{"compound": "Mg2GeO4", "space_group": "No. 36", "system": "gap: HSE06, wavelength: 420, thickness: 500", "method": "r2SCAN meta-GGA", "theoretical Kane energy EP of the lowest direct interband transition [eV]": 1.60}
{"compound": "CuGa3P2Se2", "space_group": "P-4m2", "method": "r2SCAN meta-GGA", "theoretical Kane energy EP of the lowest direct interband transition [eV]": 3.11}
{"compound": "Tl2TeI6", "space_group": "No. 14", "method": "r²SCAN+rVV10", "theoretical Kane energy EP of the lowest direct interband transition [eV]": 0.60, "theoretical absorption onset relative to the band gap [eV]": 0.15}
{"compound": "AgIn2AsTe2", "space_group": "Cc", "method": "r2SCAN meta-GGA", "theoretical Kane energy EP of the lowest direct interband transition [eV]": 3.01}
{"compound": "orthorhombic CaGe2O5", "method": "r2SCAN meta-GGA", "theoretical Kane energy EP of the lowest direct interband transition [eV]": 0.00}
{"compound": "indium aluminum telluride InAlTe3", "space_group": "No. 9", "method": "r²SCAN+rVV10", "theoretical Kane energy EP of the lowest direct interband transition [eV]": 2.50}
{"compound": "Ag2CuAsS4", "space_group": "No. 82", "method": "r2SCAN meta-GGA", "theoretical Kane energy EP of the lowest direct interband transition [eV]": 2.45}
{"compound": "SrAg2SiSe4", "space_group": "I222", "method": "r²SCAN+rVV10", "theoretical Kane energy EP of the lowest direct interband transition [eV]": 0.06}